Computed values

Pt2GaSb (space group Pmn21) ((001) plane strained biaxially by -1.2%) was studied in DFT-PBEsol, where its volume equals 17.5 Å³/atom.